| formula | system | theory | remark | result |
|---|---|---|---|---|
| amorphous In-Ga-Zn oxide (In:Ga:Zn = 3:2:1) | Zn atom (bonded to 4 O at 1.98 to 2.07 Å), defect-free, quenched sample 8 | r2SCAN with semicore states | such values missed their lab check; a learned potential made the glass | ⁶⁷Zn NMR quadrupolar coupling parameter C_Q 20.0 MHz |
| ordinary near-interface O atom in the a-Al₂O₃/SnO(001) system | 6.0 Å into the amorphous Al2O3 from interface 1, total charge +1, reaction: O-H → H on another O, sought towards the channel's middle | r2SCAN+rVV10 | one path at one site in one model; the products have a lower arrangement; only H's modes are counted; not checked against measurements | zero-point energy of the transition state minus that of the reactant state, with hydrogen -0.127 eV; ZPE(TS) − ZPE(initial state), D isotope -0.090 eV; ZPE correction to the reverse activation energy (H) -0.138 eV; zero-point vibrational energy correction to the reverse activation barrier, deuterium isotope -0.098 eV; ZPE(final state) − ZPE(initial state), H isotope 0.011 eV; reaction ZPE change, products minus reactants, with D 0.008 eV |